Ga10NiCoSc2 (space group P4/mmm), neutral Ga vacancy (next to 7 Ga, 2 Ni and 2 Sc), supercell of 28 atoms
functional: DFT (PBEsol)
density of states within about 0.4 eV of the Fermi energy: 0.334 states/eV per atom

In2Ba4O (space group I41/amd)
functional: DFT (PBEsol)
density of states within about 0.4 eV of the Fermi energy: 0.386 states/eV per atom

C54 TiSi2 (space group Fddd), Cd substituting for Si, 3.12% Cd
functional: hybrid DFT (HSE06)
density of states within about 0.4 eV of the Fermi energy: 0.308 states/eV per atom

Pd6MnTi (space group P4/mmm), neutral Ti vacancy, supercell of 32 atoms
functional: DFT (PBEsol)
density of states within about 0.4 eV of the Fermi energy: 0.871 states/eV per atom
spin polarization near the Fermi level: 8.54 %
total spin magnetic moment of the cell: 16.59 μB
max. atomic spin moment ms: 3.837 μB

AlCuAu (space group Ama2), Pd replacing Au, on 1 of 12 sublattice sites
functional: hybrid DFT (HSE06)
density of states within about 0.4 eV of the Fermi energy: 0.223 states/eV per atom

Mg5Zn2In (space group Fmmm), neutral Mg vacancy (4-fold site), 32-atom cell
functional: hybrid DFT (HSE06)
density of states within about 0.4 eV of the Fermi energy: 0.329 states/eV per atom

MnCrVSi (space group F-43m), neutral Cr vacancy, supercell of 32 atoms
functional: DFT (LDA)
density of states within about 0.4 eV of the Fermi energy: 0.992 states/eV per atom
spin polarization near the Fermi level: -13.35 %
total spin magnetic moment of the cell: 9.087 μB
max. atomic spin moment ms: 1.011 μB

AlZr4C2Sb (space group P-6m2), neutral Zr-on-Sb antisite defect, supercell of 32 atoms
functional: hybrid DFT (HSE06)
density of states within about 0.4 eV of the Fermi energy: 0.409 states/eV per atom

InIr4Ti3 (space group P4/mmm), Cd replacing In, on 1 of 4 sublattice sites
functional: r2SCAN+SOC
density of states within about 0.4 eV of the Fermi energy: 0.572 states/eV per atom

PtIn2 (space group Fm-3m), Cd substituting for In, 1 in 16
functional: DFT (PBEsol)
density of states within about 0.4 eV of the Fermi energy: 0.405 states/eV per atom

AlInMg6 (space group P4/mmm), neutral In vacancy, supercell of 32 atoms
functional: r2SCAN+rVV10
density of states within about 0.4 eV of the Fermi energy: 0.371 states/eV per atom

RhY4 (space group I-42d), Pd replacing Rh, on 1 of 6 sublattice sites
functional: hybrid DFT (HSE06)
remark: doubtful
density of states within about 0.4 eV of the Fermi energy: 0.802 states/eV per atom
max. atomic spin moment ms: 0.088 μB

Hf3Si2 (space group P4/mbm), Na replacing Hf (6-fold site), on 1 of 18 sublattice sites
functional: LAK
density of states within about 0.4 eV of the Fermi energy: 0.545 states/eV per atom

AlCo2Mn (space group Fm-3m), Ti replacing Mn, on 1 of 8 sublattice sites
functional: DFT (r2SCAN)
remark: doubtful
density of states within about 0.4 eV of the Fermi energy: 0.639 states/eV per atom
spin polarization near the Fermi level: 30.31 %
total spin magnetic moment of the cell: 29.69 μB
max. atomic spin moment ms: 2.992 μB

ZrHf2SeTe5 (space group P3m1)
functional: HISS
density of states within about 0.4 eV of the Fermi energy: 0.093 states/eV per atom

USi3 (space group Pm-3m)
functional: optPBE-vdW
density of states within about 0.4 eV of the Fermi energy: 0.909 states/eV per atom

Pt7Cu (space group Fm-3m), Hf substituting for Cu, 1 in 4
functional: DFT (r2SCAN)
remark: doubtful
density of states within about 0.4 eV of the Fermi energy: 1.030 states/eV per atom

Ga5MgO8 (space group F-43m)
functional: DFT (LDA)
density of states within about 0.4 eV of the Fermi energy: 0.085 states/eV per atom

PdIrSi (space group F-43m)
functional: MS-PBEl
density of states within about 0.4 eV of the Fermi energy: 0.359 states/eV per atom

θ-CuAl2 (space group I4/mcm)
functional: DFT (LDA)
density of states within about 0.4 eV of the Fermi energy: 0.335 states/eV per atom

TaSnTiS6 (space group Cm), neutral S interstitial, supercell of 27 atoms
functional: rVV10
density of states within about 0.4 eV of the Fermi energy: 0.368 states/eV per atom

FeTi2LaO6 (space group R3), neutral Fe-on-La antisite defect, supercell of 40 atoms
functional: optB88-vdW
density of states within about 0.4 eV of the Fermi energy: 0.499 states/eV per atom
spin polarization near the Fermi level: -83.04 %
total spin magnetic moment of the cell: 17 μB
max. atomic spin moment ms: 3.501 μB

CrMo2VN4 (space group P-6m2), Ti replacing Mo, on 1 of 8 sublattice sites
functional: HSE03
density of states within about 0.4 eV of the Fermi energy: 0.360 states/eV per atom

La2AuCu2 (space group P4/mbm), Cd substituting for Cu, 1 in 12
functional: hybrid DFT (HSE06)
density of states within about 0.4 eV of the Fermi energy: 0.670 states/eV per atom

Ni2Rh7 (space group P-31m)
functional: r2SCAN+rVV10
density of states within about 0.4 eV of the Fermi energy: 1.304 states/eV per atom
spin polarization near the Fermi level: -1.60 %
max. atomic spin moment ms: 0.913 μB

La3CaTe4 (space group Cmmm), neutral Te vacancy (next to 1 Ca and 5 La), supercell of 32 atoms
functional: r2SCAN+SOC
density of states within about 0.4 eV of the Fermi energy: 0.621 states/eV per atom

Fe2Mn3Si3 (space group P63/mcm)
functional: WC
density of states within about 0.4 eV of the Fermi energy: 0.772 states/eV per atom
spin polarization near the Fermi level: -40.14 %
max. atomic spin moment ms: 2.887 μB

W3NbSe7Te (space group P3m1)
functional: optB88-vdW
density of states within about 0.4 eV of the Fermi energy: 0.266 states/eV per atom

CaY3 (space group P-6m2), Zr substituting for Y (next to 12 Y), 1 in 27
functional: hybrid DFT (HSE06)
density of states within about 0.4 eV of the Fermi energy: 1.224 states/eV per atom

InZnCa (space group Pnma), neutral In vacancy, supercell of 24 atoms
functional: r2SCAN+SOC
density of states within about 0.4 eV of the Fermi energy: 0.424 states/eV per atom

MnSiGe (space group Fmm2)
functional: PBEsol+SOC
density of states within about 0.4 eV of the Fermi energy: 0.376 states/eV per atom
max. atomic spin moment ms: 1.074 μB
max. abs. orbital moment on a single atom: 0.003 μB

CuAg3Ba4 (space group Pmm2), neutral Ba vacancy (next to 7 Ag), supercell of 32 atoms
functional: DFT (r2SCAN)
density of states within about 0.4 eV of the Fermi energy: 0.714 states/eV per atom